Within r2SCAN + transition-state theory with a kT/h prefactor, regular Al-O bond near the a-Al2O3/a-In3GaZn2O8 interface (0.1 Å into the amorphous In3GaZn2O8 from interface 1, total charge 0, reaction: Al-O + H2 → Al-H + H-O) (remark: one path at one site in one model; not checked against measurements) is found to have a log10 of the zero-point-corrected forward rate per second (at 125 °C) of -16.4, a log10 of the zero-point-corrected forward rate per second (at 400 °C) of -4.2, a log10 of the zero-point-corrected reverse rate per second (at 125 °C) of 0.6 and a log10 of the zero-point-corrected reverse rate per second (at 400 °C) of 5.9.
Within RPBE + transition-state theory with a kT/h prefactor, an O vacancy near the interface of SiO2 on the polar faces of 4H-SiC (0.9 Å into the amorphous SiO2 from interface 1, the Si face, (0001), of 4H-SiC against SiO2, total charge 0, reaction: Si-Si + H2O → Si-OH + H-Si) (remark: one path at one site in one model; the bonds that change differ from those named; an end point may not be fully relaxed; more than one step, with one saddle converged; not checked against measurements) is found to have a log10 of the zero-point-corrected forward rate per second (at 125 °C) of -15.1, a log10 of the zero-point-corrected forward rate per second (at 400 °C) of -3.4, a log10 of the zero-point-corrected reverse rate per second (at 125 °C) of -13.5 and a log10 of the zero-point-corrected reverse rate per second (at 400 °C) of -2.5.
an O vacancy near the interface of monoclinic ZrO2(001) on amorphous SiO2 (0.2 Å into the monoclinic ZrO2 from interface 1, total charge +1, reaction: H in the O vacancy → the vacancy + H on a nearby anion) was studied in HSE06 + transition-state theory with a kT/h prefactor (remark: one path at one site in one model; a route with other bond changes is lower; not checked against measurements), where its log10 of the zero-point-corrected forward rate per second (at 125 °C) equals -16.9, its log10 of the zero-point-corrected forward rate per second (at 400 °C) equals -4.5, its log10 of the zero-point-corrected reverse rate per second (at 125 °C) equals 6.7 and its log10 of the zero-point-corrected reverse rate per second (at 400 °C) equals 9.5.
an Al dangling bond (backed by three N) near the interface of Si3N4 on the polar faces of Al0.25Ga0.75N (0.7 Å into the Al0.25Ga0.75N from interface 1, the metal face, (0001), of Al0.25Ga0.75N against Si3N4, total charge 0, reaction: among the atoms of Al-H + HF, a step that breaks Al-H and N-H and forms H-H) was studied in HISS + transition-state theory with a kT/h prefactor (remark: one path at one site in one model; a more direct path may be much lower; not checked against measurements), where its log10 of the zero-point-corrected forward rate per second (at 125 °C) equals 8.8, its log10 of the zero-point-corrected forward rate per second (at 400 °C) equals 10.7, its log10 of the zero-point-corrected reverse rate per second (at 125 °C) equals 5.5 and its log10 of the zero-point-corrected reverse rate per second (at 400 °C) equals 8.7.
an N atom with a dangling bond and two back bonds to Si near the boundary between nitridated SiO2 and the (001) Si substrate (1.9 Å into the amorphous SiO2 from interface 2, total charge 0, reaction: N-H → bare N + H on a nearby anion) was studied in RPBE + transition-state theory with a kT/h prefactor (remark: one path at one site in one model; not checked against measurements), where its log10 of the zero-point-corrected forward rate per second (at 125 °C) equals -22.8, its log10 of the zero-point-corrected forward rate per second (at 400 °C) equals -8.0, its log10 of the zero-point-corrected reverse rate per second (at 125 °C) equals 6.4 and its log10 of the zero-point-corrected reverse rate per second (at 400 °C) equals 9.3.
a near-interface Si dangling bond with three Si back-bonds at HfSiO4/Si(001) (0.5 Å into the Si from interface 2, the lower (001) face of Si against HfSiO4, total charge +1, reaction: Si-H + H on an anion → bare Si + H2) was studied in r2SCAN + transition-state theory with a kT/h prefactor (remark: one path at one site in one model; the H2 is bound to the site; the reactants have a lower arrangement; the same calculation in HSE06 missed its lab check), where its log10 of the zero-point-corrected forward rate per second (at 125 °C) equals 1.0 and its log10 of the zero-point-corrected forward rate per second (at 400 °C) equals 6.1.
a Si dangling bond (backed by three Si) near the interface of Si2N2O on Si(001) (1.0 Å into the Si from interface 2, total charge 0, reaction: Si-H → H in one of that atom's back bonds) was studied in HSE06 + transition-state theory with a kT/h prefactor (remark: one path at one site in one model; this method missed its lab check), where its log10 of the zero-point-corrected forward rate per second (at 125 °C) equals -7.6, its log10 of the zero-point-corrected forward rate per second (at 400 °C) equals 1.0, its log10 of the zero-point-corrected reverse rate per second (at 125 °C) equals 10.0 and its log10 of the zero-point-corrected reverse rate per second (at 400 °C) equals 11.4.
Within HSE06 + transition-state theory with a kT/h prefactor, an O vacancy near the interface of Al2O3 on cation-terminated In0.5Ga0.5As(001) (0.1 Å into the In0.5Ga0.5As from interface 1, the upper cation-terminated (001) face of In0.5Ga0.5As against Al2O3, total charge +2, reaction: H in the O vacancy + H on a nearby anion → the vacancy + H2) (remark: one path at one site in one model; not checked against measurements) is found to have a log10 of the zero-point-corrected forward rate per second (at 125 °C) of -5.1 and a log10 of the zero-point-corrected forward rate per second (at 400 °C) of 2.5.
an O vacancy near the interface of monoclinic HfO2(001) on amorphous SiO2 (6.0 Å into the amorphous SiO2 from interface 1, total charge 0, reaction: Si-Si + H2 → Si-H + H-Si) was studied in RPBE + transition-state theory with a kT/h prefactor (remark: one path at one site in one model; an end point may not be fully relaxed; the path dips below its start; the reactants have a lower arrangement; not checked against measurements), where its log10 of the zero-point-corrected forward rate per second (at 125 °C) equals -18.2 and its log10 of the zero-point-corrected forward rate per second (at 400 °C) equals -5.3.
Within HSE06 + transition-state theory with a kT/h prefactor, an O vacancy near the interface of amorphous HfO2 on amorphous In3GaZn2O8 (0.0 Å into the amorphous HfO2 from interface 2, total charge +1, reaction: H in the O vacancy → the vacancy + H on a nearby anion) (remark: one path at one site in one model; the reactants have a lower arrangement; not checked against measurements) is found to have a log10 of the zero-point-corrected forward rate per second (at 125 °C) of -3.1 and a log10 of the zero-point-corrected forward rate per second (at 400 °C) of 3.7.
Within HISS + transition-state theory with a kT/h prefactor, regular Ga-O bond near the a-HfO2/a-InGaZnO4 interface (1.4 Å into the amorphous InGaZnO4 from interface 1, total charge 0, reaction: among the atoms of Ga-O + H2, a step that breaks Ga-H, Ga-H and O-H and forms Ga-H, Ga-H and O-H) (remark: one path at one site in one model; a more direct path may be much lower; not checked against measurements) is found to have a log10 of the zero-point-corrected forward rate per second (at 125 °C) of 2.4, a log10 of the zero-point-corrected forward rate per second (at 400 °C) of 6.9, a log10 of the zero-point-corrected reverse rate per second (at 125 °C) of -2.7 and a log10 of the zero-point-corrected reverse rate per second (at 400 °C) of 3.9.
a regular Al-O bond near the interface of Al2O3 on GaN(0001) (1.6 Å into the amorphous Al2O3 from interface 1, the Ga face, (0001), of GaN against Al2O3, total charge 0, reaction: among the atoms of Al-O + H2, a step that breaks Ga-O, O-Al and H-H and forms Ga-H and O-H) was studied in r2SCAN+rVV10 + transition-state theory with a kT/h prefactor (remark: one path at one site in one model; a more direct path may be much lower; not checked against measurements), where its log10 of the zero-point-corrected forward rate per second (at 125 °C) equals 2.4, its log10 of the zero-point-corrected forward rate per second (at 400 °C) equals 6.9, its log10 of the zero-point-corrected reverse rate per second (at 125 °C) equals 9.0 and its log10 of the zero-point-corrected reverse rate per second (at 400 °C) equals 10.9.
Within r2SCAN + transition-state theory with a kT/h prefactor, a regular Si-N bond near the interface of Si3N4 on the polar faces of GaN (1.1 Å into the amorphous Si3N4 from interface 2, the N face, (000-1), of GaN against Si3N4, total charge 0, reaction: Si-N + H2O → Si-OH + H-N) (remark: one path at one site in one model; the bonds that change differ from those named; an end point may not be fully relaxed; may include a change elsewhere in the stack; more than one step, with one saddle converged; not checked against measurements) is found to have a log10 of the zero-point-corrected forward rate per second (at 125 °C) of -7.9 and a log10 of the zero-point-corrected forward rate per second (at 400 °C) of 0.8.
Within r2SCAN + transition-state theory with a kT/h prefactor, a vacant N site near the interface of SiO2 on both polar faces of Al0.25Ga0.75N (1.3 Å into the Al0.25Ga0.75N from interface 1, the metal face, (0001), of Al0.25Ga0.75N against SiO2, total charge +2, reaction: H in the N vacancy → the vacancy + H on a nearby anion) (remark: one path at one site in one model; may include a change elsewhere in the stack; not checked against measurements) is found to have a log10 of the zero-point-corrected forward rate per second (at 125 °C) of -5.3, a log10 of the zero-point-corrected forward rate per second (at 400 °C) of 2.3, a log10 of the zero-point-corrected reverse rate per second (at 125 °C) of -11.0 and a log10 of the zero-point-corrected reverse rate per second (at 400 °C) of -1.0.
Within HISS + transition-state theory with a kT/h prefactor, an O vacancy near the interface of HfO2/SiO2 on Si0.75Ge0.25(001) strained to Si (0.3 Å into the Si0.75Ge0.25 from interface 1, the upper (001) face of Si0.75Ge0.25 against SiO2, total charge 0, reaction: Si-Si + NH3 → Si-NH2 + H-Si) (remark: one path at one site in one model; not checked against measurements) is found to have a log10 of the zero-point-corrected forward rate per second (at 125 °C) of -35.6, a log10 of the zero-point-corrected forward rate per second (at 400 °C) of -15.6, a log10 of the zero-point-corrected reverse rate per second (at 125 °C) of -5.9 and a log10 of the zero-point-corrected reverse rate per second (at 400 °C) of 2.0.
vacant O site near the boundary between non-crystalline SiO2 and non-crystalline InGaZnO4 (3.3 Å into the amorphous InGaZnO4 from interface 1, total charge +1, reaction: H in the O vacancy → the vacancy + H on a nearby anion) was studied in HSE06 + transition-state theory with a kT/h prefactor (remark: one path at one site in one model; the reactants have a lower arrangement; not checked against measurements), where its log10 of the zero-point-corrected forward rate per second (at 125 °C) equals -2.1 and its log10 of the zero-point-corrected forward rate per second (at 400 °C) equals 4.2.
Within r2SCAN + transition-state theory with a kT/h prefactor, a Si dangling bond with three Si back-bonds near the SiO2/Si0.75Ge0.25(001) interface, the Si0.75Ge0.25 strained to Si (0.8 Å into the Si0.75Ge0.25 from interface 2, total charge 0, reaction: Si• + H2 → Si-H + H) (remark: one path at one site in one model; the released atom ends up bonded, not free; an end point may not be fully relaxed; the same calculation in HSE06 missed its lab check) is found to have a log10 of the zero-point-corrected forward rate per second (at 125 °C) of 0.7 and a log10 of the zero-point-corrected forward rate per second (at 400 °C) of 5.9.
regular Si–Si bond near the Si(001)/Si4O5N2 interface (1.0 Å into the Si from interface 1, total charge 0, reaction: Si-Si + H2 → Si-H + H-Si) was studied in HISS + transition-state theory with a kT/h prefactor (remark: one path at one site in one model; not checked against measurements), where its log10 of the zero-point-corrected forward rate per second (at 125 °C) equals -16.8, its log10 of the zero-point-corrected forward rate per second (at 400 °C) equals -4.4, its log10 of the zero-point-corrected reverse rate per second (at 125 °C) equals -10.3 and its log10 of the zero-point-corrected reverse rate per second (at 400 °C) equals -0.6.
Within r2SCAN+rVV10 + transition-state theory with a kT/h prefactor, three-coordinated Si defect (2 × Si, 1 × O neighbors) near the interface of Si(001) with HfO2 (0.6 Å into the Si from interface 2, the lower (001) face of Si against HfO2, total charge 0, reaction: Si• + H2 → Si-H + H) (remark: one path at one site in one model; the released atom ends up bonded, not free; the same calculation in HSE06 missed its lab check) is found to have a log10 of the zero-point-corrected forward rate per second (at 125 °C) of 6.5, a log10 of the zero-point-corrected forward rate per second (at 400 °C) of 9.4, a log10 of the zero-point-corrected reverse rate per second (at 125 °C) of 6.0 and a log10 of the zero-point-corrected reverse rate per second (at 400 °C) of 9.0.
Within r2SCAN + transition-state theory with a kT/h prefactor, vacant O site near the boundary between non-crystalline Al2O3 and non-crystalline InGaZn4O7 (5.1 Å into the amorphous Al2O3 from interface 2, total charge +2, reaction: H in the O vacancy + H on a nearby anion → the vacancy + H2) (remark: one path at one site in one model; may include a change elsewhere in the stack; not checked against measurements) is found to have a log10 of the zero-point-corrected forward rate per second (at 125 °C) of 0.1, a log10 of the zero-point-corrected forward rate per second (at 400 °C) of 5.5, a log10 of the zero-point-corrected reverse rate per second (at 125 °C) of 0.0 and a log10 of the zero-point-corrected reverse rate per second (at 400 °C) of 5.5.
Within HSE06 + transition-state theory with a kT/h prefactor, a near-interface Si dangling bond with three C back-bonds at Al2O3/4H-SiC(0001) (0.8 Å into the 4H-SiC from interface 1, the Si face, (0001), of 4H-SiC against Al2O3, total charge 0, reaction: Si• + HF → Si-F + H) (remark: one path at one site in one model; a route with other bond changes is lower; not checked against measurements) is found to have a log10 of the zero-point-corrected forward rate per second (at 125 °C) of 1.6, a log10 of the zero-point-corrected forward rate per second (at 400 °C) of 6.4, a log10 of the zero-point-corrected reverse rate per second (at 125 °C) of 2.6 and a log10 of the zero-point-corrected reverse rate per second (at 400 °C) of 7.0.
the •Ge≡O3 defect near the GeO2/Ge(001) interface (3.7 Å into the amorphous GeO2 from interface 2, total charge 0, reaction: Ge-H + H′2 → Ge-H′ + HH′) was studied in r2SCAN+rVV10 + transition-state theory with a kT/h prefactor (remark: one path at one site in one model; not checked against measurements), where its log10 of the zero-point-corrected forward rate per second (at 125 °C) equals -27.0 and its log10 of the zero-point-corrected forward rate per second (at 400 °C) equals -10.5.
an interfacial Si dangling bond with two Si and one Ge neighbours at SiO2 on Si0.5Ge0.5(001) coherently strained to Si (0.8 Å into the Si0.5Ge0.5 from interface 2, total charge 0, reaction: Si• + H2 → Si-H + H) was studied in HISS + transition-state theory with a kT/h prefactor (remark: one path at one site in one model; the released atom ends up bonded, not free; the same calculation in HSE06 missed its lab check), where its log10 of the zero-point-corrected forward rate per second (at 125 °C) equals -0.1 and its log10 of the zero-point-corrected forward rate per second (at 400 °C) equals 5.5.
Within RPBE + transition-state theory with a kT/h prefactor, a Ge dangling bond (backed by three Ge) near the interface of HfO2 on Ge(001) (0.7 Å into the Ge from interface 2, the lower (001) face of Ge against HfO2, total charge 0, reaction: Ge• + H2 → Ge-H + H) (remark: one path at one site in one model; the released atom ends up bonded, not free; an end point may not be fully relaxed; more than one step, with one saddle converged; not checked against measurements) is found to have a log10 of the zero-point-corrected forward rate per second (at 125 °C) of 3.8 and a log10 of the zero-point-corrected forward rate per second (at 400 °C) of 7.8.